Task: estimate the rev-vdW-DF2//r2SCAN+rVV10 result for bis(cyclopentadienyl)ruthenium adsorbed on pristine W(110) (surface cell area 1.13 nm²) (remark: this method missed its lab check on desorption; crowded by its periodic images; the adsorbed molecule has a nearly broken bond).
Answer: molecular adsorption energy (negative if bound) -2.97 eV

Task: estimate the PBEsol result for the step along [1-10] on the (110) surface of Ta (Im-3m) (unreconstructed, one layer high, from the vicinal (5 5 -2) surface with terraces 8.2 Å wide, for the Ta atom with 7 neighbours within 3.41 Å).
Answer: outward displacement from the bulk site (normal to the vicinal surface) -0.32 Å, mean change in its bond lengths from the bulk -4.9 % and centre of its occupied d states (relative to the Fermi level) -1.44 eV

Task: estimate the optB88-vdW//rev-vdW-DF2 result for the reaction MoO2(C2H4)Br* → MoO2Br* + C2H4* on Mo(110) (remark: the same calculation in rev-vdW-DF2 missed its lab check).
Answer: activation barrier from the adsorbed reactant 0.42 eV

Task: estimate the B2GP-PLYP-D3(BJ)//ωB97X-D3(BJ) result for the process e⁻ + Sn(NH2)3 → Sn(NH2)2⁻ + NH2 (DEA, gas phase) (remark: not checked against measurements).
Answer: thermochemical threshold energy at 0 K 1.11 eV

Q: What does B3LYP-D4/C-PCM with no outer waters give for aqueous [MnF6]³⁻ (octahedral, quintet)?
A: The zero-point energy is 24.5 kJ/mol, the harmonic wavenumber of the symmetric stretch of the bonds to Mn is 478 cm-1 and the coordination number of Mn is 6.

Task: estimate the HSE06 result for O in an interstitial position in c-boron nitride (remark: a lower state may be missing; this method missed its lab check on levels).
Answer: zero phonon line (electron capture at charge +1) 4.41 eV, relaxation energy (electron capture at charge +1) 0.61 eV, mean phonon energy (electron capture at charge +1) 154 meV, lower bound on the Huang Rhys factor (electron capture at charge +1) 4.0, classical barrier to nonradiative capture (electron capture at charge +1) 5.92 eV and emission peak if radiative (electron capture at charge +1) 3.80 eV

Task: estimate the LAK on r2SCAN geometries result for an In atom (bonded to 5 O; 3.28 Å from the defect) at interstitial H (charge -1; as a hydroxyl; nearest metals Ga at 2.3 Å, Ga at 2.8 Å, In at 3.3 Å, In at 3.3 Å and In at 3.6 Å) in amorphous InGaZnO4 cooled from the melt at 270 K/ps (remark: such values missed their lab check, which had only other elements; a learned potential made the glass; metals trap two of the electrons, and in HSE06 such forms are almost never as stable as charge +1).
Answer: quadrupole coupling C_Q of ¹¹⁵In 335 MHz

Q: What does r2SCAN+rVV10 give for the reaction N-H* + SiCl4 → N-SiCl3* + HCl (first ligand exchange) on NH2-terminated α-cristobalite SiO2(101) (4.9 groups per nm²) (cell area 1.63 nm²) (remark: the surface is metastable, as it has a lower form)?
A: The change in the cell's outward dipole (after the step, with any gaseous product gone, from the surface before the step) is -0.49 e Å.

Q: What does r2SCAN give for an O atom (bonded to 3 Ga; 2.80 Å from the defect) at interstitial H (charge -1; as H on metal; nearest metals Ga at 1.5 Å, Ga at 2.8 Å, Ga at 3.1 Å, Ga at 3.3 Å and In at 3.4 Å) in amorphous In-Ga oxide (In:Ga = 1:5) (remark: such values missed their lab check; a learned potential made the glass; usually not the lowest form at this charge)?
A: The quadrupole coupling C_Q of ¹⁷O is 5.12 MHz and the field-gradient asymmetry η is 0.10.

Q: What does r2SCAN+rVV10//rev-vdW-DF2 give for CH2CHCH2 adsorbed on the Cu(111) surface (remark: the same calculation in rev-vdW-DF2 missed its lab check)?
A: The formation energy (against CH4(g) and H2(g)) is 3.03 eV.

Q: What does HSE06 on r2SCAN geometries give for an O atom (bonded to 2 In, 1 Ga and 1 Zn; 2.64 Å from the defect) at interstitial H (charge +1; as a hydroxyl; nearest metals In at 2.4 Å, In at 2.6 Å, Ga at 2.6 Å, Ga at 2.6 Å and Zn at 2.7 Å) in In-Ga-Zn oxide (amorphous, 3:2:1 metal atomic ratio) (remark: such values missed their lab check; a learned potential made the glass)?
A: The quadrupole coupling C_Q of ¹⁷O is -3.28 MHz.

Q: What does ωB97M-V//ωB97X-D3(BJ) give for the gas-phase dissociative ionization e⁻ + MoF3Cl2 → MoF2Cl2⁺ + F + 2 e⁻ (remark: not checked against measurements)?
A: The thermochemical threshold energy at 0 K is 12.78 eV.

Task: estimate the RPA+rSE@PBEsol//r2SCAN+rVV10 result for ZrCl4(ads) on surface-fluorinated monoclinic-phase HfO2(-111) with 18.3 F per 100 Å² (non-dissociative adsorption, θ = 0.76 nm⁻²) (remark: not checked against measurements; partly dissociated, with a bond stretched by over 18%; the surface is metastable, as it has a lower form).
Answer: adsorption energy (negative if bound) -1.04 eV

Task: estimate the DD-PBE0 on HSE06 geometries result for a vacant Si site in zinc-blende GeSi (an ordered alloy, charge -2, spin 1, about C3v symmetry, nucleus: Si with 4 Ge at 2.40 to 2.41 Å, 6.22 Å from the atom with the most spin, mean of 6 alike) (remark: the ground state is unsure).
Answer: net spin on the atom (in its Voronoi cell) 0.017 electrons

Task: estimate the r2SCAN result for Si-alloyed polar Pca2₁ Hf0.5Zr0.5O2 with Si on 6.25% of cation sites (biaxially strained (0%) (111) film, single Hf15Zr15Si2O64 SQS, coherent polarization reversal by exchange of the polar and nonpolar spacer layers) (remark: not checked against measurements; another path to the same state is lower).
Answer: switching barrier 29.6 meV per formula unit

Q: What does PBE0-D3(BJ)//ωB97X-D3(BJ) give for the gas-phase dissociation AlF3(PMe3) → AlF2(PMe3) + F (remark: not checked against measurements)?
A: The bond dissociation energy at 0 K is 6.82 eV.

Q: What does HISS give for the N_O defect in a-Ga-Zn-O (Ga/Zn = 2/1) (O site, original bond lengths Ga–O 1.94 Å, Zn–O 1.97 Å, Zn–O 1.98 Å, Ga–O 2.13 Å) (remark: a learned potential made the glass; not checked against measurements, and a related check on crystals missed; one site in one model)?
A: The reaction energy of filling the O vacancy (negative if favourable) (from ½N2, charge 0 when empty and -1 when filled, Fermi level at the conduction band minimum) is -1.87 eV and the reaction energy of filling the O vacancy (negative if favourable) (from ½N2, charge +2 when empty and -1 when filled, Fermi level at the conduction band minimum) is -3.24 eV.

Q: What does LDA give for Ca-substituted perovskite SrTiO3 (4 Ca on Sr sites per 8 formula units) (one quasi-random cell, (001) film at +2% biaxial strain, space group Pm, pseudocubic axes a ≤ b, single domain at 0 K and fixed strain) (remark: the same calculation in r2SCAN+rVV10 missed its lab check; the perovskite cell's tilts and polarity may come from its cation order; for one orientation of the dopants; the cell is polar, so this may be a frozen ferroelectric's response; omits the quantum motion that keeps real SrTiO3 non-polar)?
A: The mean static permittivity is 63.3, the static permittivity normal to the film is 60.7, the static permittivity along a is 34.4, the static permittivity along b is 94.9 and the static permittivity along c is 60.7.

Q: What does HSE06-D3(BJ)//r2SCAN+rVV10 give for the reaction GeH4(g) → GeH3* + H* (dissociative adsorption; GeH3 goes to the C atom and H to the Si atom) at an atom of a step's edge and a top atom bonded to it (bare Si and bare C) on otherwise hydrogen-terminated 4H-SiC(000-1) surface with steps one bilayer high (2.62 nm² supercell) (remark: not checked against measurements)?
A: The adsorption energy before reaction (negative if bound) is -0.51 eV and the reaction energy (from the separated reactants to the product) is -3.08 eV.

Task: estimate the RPBE//rev-vdW-DF2 result for Cl-adatom-covered C49-TiSi2(021) (Si-terminated, axes a < c < b) (supercell area of 1.36 nm²) (remark: not checked against measurements; the surface itself rearranges).
Answer: mean formation energy per adsorbate (8.8 per nm², against Cl2(g)) -1.64 eV

Q: What does harmonic transition-state theory on optB88-vdW//rev-vdW-DF2 give for IrF6* → IrF5* + F* on Ir(111) precovered with 7.8 Si/nm² (supercell area of 1.03 nm²) (remark: the same calculation in rev-vdW-DF2 missed its lab check on clean surfaces' barriers; the surface itself rearranges; may be too fast, as any rise to the separated fragments isn't counted; further bonds break past the saddle)?
A: The log10 of the reaction probability per collision from the gas (300 °C) is 0.0.

Task: estimate the HSE06 result for Ge-site P in orthorhombic germanium(II) selenide (remark: this method missed its lab check).
Answer: transition level above valence band (+1/-1) 0.89 eV and transition level below conduction band (+1/-1) 0.47 eV

Task: estimate the HISS + transition-state theory with r2SCAN prefactors result for V_O in a-Ga-Zn-O (Ga:Zn = 1:5) (150-atom model no. 2) (remark: a learned potential made the glass; not checked against measurements).
Answer: log10 of the defect's diffusivity in cm²/s (at 100 °C, Fermi level at the conduction band minimum, with trapping at charge 0) -40.3, log10 of the defect's diffusivity in cm²/s (at 200 °C, Fermi level at the conduction band minimum, with trapping at charge 0) -32.0, log10 of the defect's diffusivity in cm²/s (at 300 °C, Fermi level at the conduction band minimum, with trapping at charge 0) -26.6 and log10 of the defect's diffusivity in cm²/s (at 400 °C, Fermi level at the conduction band minimum, with trapping at charge 0) -22.7

Q: What does ωB97M-V//ωB97X-D3(BJ) give for the gas-phase dissociation CoCl2(OMe2) → CoCl(OMe2) + Cl (remark: not checked against measurements)?
A: The bond dissociation energy at 0 K is 3.79 eV.

Task: estimate the PBEsol result for Ga/Nb co-substituted Pca2₁ ZrO2 (Ga on 6.25% of cation sites, Nb on 6.25% of cation sites) (stress-free, one Zr28Ga2Nb2O64 SQS, monodomain, 1 = long axis, 3 = polarization direction with fluorite as the nonpolar reference) (remark: not checked against measurements).
Answer: piezoelectric constant e33 -1.73 C/m², piezoelectric constant e31 -2.28 C/m², piezoelectric constant e32 -2.09 C/m², piezoelectric constant e15 -0.35 C/m² and piezoelectric constant e24 0.94 C/m²

Q: What does HISS give for O-vacancy defect near the interface of an amorphous Al2O3 film on amorphous InGaZnO4 (interface 1, depth 6.4 Å into a-InGaZnO4, CN(In) = 2, CN(Zn) = 2, Fermi energy at the a-InGaZnO4 VBM, molecular O2 as reference) (remark: one site in one model; the defect moves or rebonds away from this site; not converged with the cell's size; a lower structure may be missing; not checked against measurements)?
A: The formation energy (charge +2) is -3.59 eV.

Q: What does r2SCAN+rVV10 on r2SCAN geometries give for the La interstitial defect in hydrogenated a-C with 36 at.% H (average of the lowest-energy sites of the cells) (remark: not checked against measurements; the glass is a bond-switching model)?
A: The transition level above valence band (+1/0) is 0.98 eV.

Q: What does ωB97X-D3(BJ) give for gaseous IrHCl⁺ (triplet, cation of: chlorohydridoiridium)?
A: The Ir-H distance is 1.532 Å, the Ir-Cl distance is 2.119 Å and the Cl-Ir-H angle is 92 degrees.

Task: estimate the HSE06 on r2SCAN geometries result for an additional molybdenum atom in the amorphous Zr2Al2O7 matrix (average of the lowest-energy sites of the cells) (remark: not checked against measurements; a learned potential made the glass; an electronic state is unsure).
Answer: transition level above valence band (+2/0) 4.04 eV

Q: What does CCSD(T)//ωB97X-D3(BJ) give for the gas-phase dissociative ionization e⁻ + BMe2(OH) → BMe(OH) + CH3⁺ + 2 e⁻ (remark: not checked against measurements)?
A: The thermochemical threshold energy at 0 K is 14.19 eV.

Q: What does PBEsol give for Ir/Ti(0001) (single adatom) (remark: the same calculation in r2SCAN+rVV10 missed its lab check on barriers; the program warned about an electronic state)?
A: The hopping diffusion barrier in the easiest direction is 0.330 eV.

Q: What does r2SCAN give for the intrinsic-type stacking fault on the (111) plane of cadmium(II) telluride (CdTe) (F-43m) (in-plane biaxial strain of +2% (positive = tensile), periodic array with 52 Å spacing) (remark: not checked against measurements; a shift away from the gap comes only from the repetition)?
A: The calculated band gap narrowing is -0.013 eV, the valence band edge relative to the perfect crystal's is -0.006 eV and the conduction band edge relative to the perfect crystal's is 0.008 eV.